Calculated properties

Task: estimate the HSE06 on r2SCAN geometries result for a Ga atom (bonded to 4 O; 3.70 Å from the defect) at interstitial H (charge -1; as a hydroxyl; nearest metals Ga at 2.5 Å, Zn at 2.6 Å, Ga at 2.7 Å, Zn at 2.8 Å and Ga at 3.0 Å) in amorphous Ga-Zn-O with Ga:Zn = 5:1 (remark: such values missed their lab check; a learned potential made the glass; metals trap two of the electrons).
Answer: quadrupole coupling C_Q of ⁷¹Ga -26.9 MHz

Task: estimate the LAK on r2SCAN geometries result for a Ga atom (bonded to 4 O at 1.83 to 1.87 Å) (the higher in coupling of 2 such) in amorphous Ga-Zn-O with Ga:Zn = 1:1 (sample 7, generated by quenching, no defect introduced) (remark: such values missed their lab check; a learned potential made the glass).
Answer: quadrupole coupling C_Q of ⁷¹Ga 18.1 MHz

Task: estimate the HSE06 on r2SCAN geometries result for a Ga atom (bonded to 5 O; 3.16 Å from the defect) at interstitial H (charge -1; as H on metal; nearest metals Ga at 1.6 Å, Ga at 2.8 Å, Ga at 2.9 Å, Ga at 3.0 Å and Ga at 3.2 Å) in non-crystalline Ga2O3 (remark: such values missed their lab check; a learned potential made the glass; usually not the lowest form at this charge).
Answer: quadrupole coupling C_Q of ⁷¹Ga -6.6 MHz

Task: estimate the DFT (r2SCAN) result for a Ga atom (bonded to 4 O; to 5 O without the defect; 2.42 Å from the defect) at an O vacancy (charge +2; the missing O was bonded to 4 Ga; nearest metals Ga at 2.1 Å, Ga at 2.3 Å, Ga at 2.4 Å, Ga at 2.7 Å and Ga at 3.1 Å) in amorphous In-Ga-O with In:Ga = 1:5 (remark: such values missed their lab check; a learned potential made the glass; includes a lasting rearrangement of the glass).
Answer: quadrupole coupling C_Q of ⁷¹Ga -9.6 MHz and field-gradient asymmetry η 0.89

Task: estimate the r2SCAN with semicore states result for a Ga atom (bonded to 5 O at 1.88 to 1.94 Å) in amorphous In-Ga-O with In:Ga = 1:2 (sample 4, generated by quenching, no defect introduced) (remark: such values missed their lab check; a learned potential made the glass).
Answer: quadrupole coupling C_Q of ⁷¹Ga 9.4 MHz

Q: What does DFT (r2SCAN) give for a Ga atom (with a share of the trapped electrons; neighbours O at 1.88, 1.88 and 1.89 Å; nearest metal Ga at 2.39 Å; 1.35 Å from the defect) at an O vacancy (charge 0; the missing O was bonded to 3 Ga; nearest metals Ga at 1.4 Å, Ga at 1.9 Å, Ga at 2.7 Å, Zn at 3.2 Å and Ga at 3.5 Å) in amorphous Ga-Zn-O with Ga:Zn = 2:1 (remark: such values missed their lab check; a learned potential made the glass)?
A: The quadrupole coupling C_Q of ⁷¹Ga is -19.3 MHz and the field-gradient asymmetry η is 0.42.

Q: What does HSE06 on r2SCAN geometries give for a Ga atom (with a share of the trapped electrons; neighbours O at 1.86, 1.92 and 1.99 Å; nearest metal Ga at 2.47 Å; 1.73 Å from the defect) at an O vacancy (charge 0; the missing O was bonded to 3 Ga; nearest metals Ga at 1.5 Å, Ga at 1.7 Å, Ga at 2.5 Å, Ga at 3.3 Å and Ga at 3.5 Å) in amorphous phase of In-Ga-Zn-O with 1:4:1 cation stoichiometry (remark: such values missed their lab check; a learned potential made the glass; the sign means little, as η is near 1)?
A: The quadrupole coupling C_Q of ⁷¹Ga is -28.0 MHz and the field-gradient asymmetry η is 0.88.

Q: What does r2SCAN with semicore states give for a Ga atom (bonded to 4 O at 1.82 to 1.88 Å) in amorphous Ga-Zn-O with Ga:Zn = 1:2 (sample 3, generated by quenching, no defect introduced) (remark: such values missed their lab check; a learned potential made the glass; the sign means little, as η is near 1)?
A: The quadrupole coupling C_Q of ⁷¹Ga is -17.5 MHz.

Q: What does HSE06 on r2SCAN geometries give for a Ga atom (bonded to 4 O; to 5 O without the defect; 2.04 Å from the defect) at an O vacancy (charge +2; the missing O was bonded to 2 In, 1 Ga and 1 Zn; nearest metals Ga at 2.0 Å, In at 2.1 Å, Zn at 2.2 Å, In at 2.2 Å and In at 3.4 Å) in amorphous phase of In-Ga-Zn-O with 3:2:1 cation stoichiometry (remark: such values missed their lab check; a learned potential made the glass; the sign means little, as η is near 1)?
A: The quadrupole coupling C_Q of ⁷¹Ga is -25.8 MHz.

Q: What does HSE06 on r2SCAN geometries give for a Ga atom (with a share of the trapped electrons; neighbours O at 1.84, 1.90 and 2.18 Å; H at 1.84 Å; nearest metal Ga at 2.38 Å; 1.49 Å from the defect) at an O vacancy holding one H (charge -1; as H on metal; the missing O was bonded to 2 Ga and 1 Zn; nearest metals Ga at 1.5 Å, Ga at 1.7 Å, Zn at 2.3 Å, Ga at 3.2 Å and Ga at 3.3 Å) in amorphous phase of In-Ga-Zn-O with 1:3:2 cation stoichiometry (remark: such values missed their lab check; a learned potential made the glass; metals trap two of the electrons, and in HSE06 such forms are almost never as stable as charge +1; the sign means little, as η is near 1)?
A: The quadrupole coupling C_Q of ⁷¹Ga is -22.2 MHz and the field-gradient asymmetry η is 0.95.

Q: What does LAK on r2SCAN geometries give for a Ga atom (bonded to 4 O; 3.57 Å from the defect) at interstitial H (charge -1; as a hydroxyl; nearest metals Ga at 2.1 Å, Ga at 2.3 Å, In at 2.4 Å, Zn at 2.7 Å and Zn at 3.2 Å) in amorphous phase of In-Ga-Zn-O with 2:3:1 cation stoichiometry (remark: such values missed their lab check; a learned potential made the glass; the structure isn't a minimum in HSE06; metals trap two of the electrons, and in HSE06 such forms are almost never as stable as charge +1)?
A: The quadrupole coupling C_Q of ⁷¹Ga is 17.3 MHz.

Task: estimate the DFT (r2SCAN) result for a Ga atom (bonded to 4 O; to 5 O without the defect; 3.24 Å from the defect) at two interstitial H from a split H2 (charge 0; as one H on metal and a hydroxyl; the metals nearest to either H are In at 1.7 Å, Ga at 2.5 Å, In at 2.7 Å, In at 2.8 Å and In at 3.0 Å) in amorphous In-Ga-O with In:Ga = 2:1 (remark: such values missed their lab check; a learned potential made the glass).
Answer: quadrupole coupling C_Q of ⁷¹Ga 12.6 MHz and field-gradient asymmetry η 0.83

Q: What does HSE06 on r2SCAN geometries give for a Ga atom (bonded to 4 O; to 5 O without the defect; 2.24 Å from the defect) at an O vacancy (charge 0; the missing O was bonded to 1 In and 2 Ga; nearest metals In at 1.6 Å, Ga at 1.7 Å, Ga at 2.2 Å, Zn at 3.4 Å and Zn at 3.5 Å) in amorphous phase of In-Ga-Zn-O with 2:1:1 cation stoichiometry (remark: such values missed their lab check; a learned potential made the glass)?
A: The quadrupole coupling C_Q of ⁷¹Ga is 32.2 MHz.

Task: estimate the DFT (r2SCAN) result for a Ga atom (bonded to 5 O; to 4 O without the defect; 2.69 Å from the defect) at an O vacancy (charge 0; the missing O was bonded to 2 Ga and 1 Zn; nearest metals Ga at 1.3 Å, Zn at 1.9 Å, Ga at 2.7 Å, Zn at 2.8 Å and In at 3.4 Å) in amorphous phase of In-Ga-Zn-O with 2:1:2 cation stoichiometry (remark: such values missed their lab check; a learned potential made the glass; includes a lasting rearrangement of the glass).
Answer: quadrupole coupling C_Q of ⁷¹Ga -24.3 MHz and field-gradient asymmetry η 0.77

Task: estimate the r2SCAN with semicore states result for a Ga atom (bonded to 5 O at 1.82 to 2.32 Å) in amorphous In-Ga-O with In:Ga = 1:1 (sample 8, generated by quenching, no defect introduced) (remark: such values missed their lab check; a learned potential made the glass).
Answer: quadrupole coupling C_Q of ⁷¹Ga 21.4 MHz

Q: What does DFT (r2SCAN) give for a Ga atom (bonded to 4 O; 3.77 Å from the defect) at interstitial H (charge +1; as a hydroxyl; nearest metals Zn at 2.6 Å, In at 2.6 Å, In at 2.7 Å, Zn at 2.9 Å and Ga at 3.2 Å) in amorphous phase of InGaZnO4 (270 K/ps quench) (remark: such values missed their lab check; a learned potential made the glass; includes a lasting rearrangement of the glass)?
A: The quadrupole coupling C_Q of ⁷¹Ga is -12.7 MHz and the field-gradient asymmetry η is 0.84.

Q: What does LAK on r2SCAN geometries give for a Ga atom (bonded to 5 O; 2.69 Å from the defect) at an O vacancy holding one H (charge +1; as H on metal; the missing O was bonded to 3 In; nearest metals In at 2.1 Å, In at 2.2 Å, In at 2.6 Å, Ga at 2.7 Å and Ga at 3.2 Å) in amorphous phase of In-Ga-Zn-O with 2:1:3 cation stoichiometry (remark: such values missed their lab check; a learned potential made the glass)?
A: The quadrupole coupling C_Q of ⁷¹Ga is 17.8 MHz.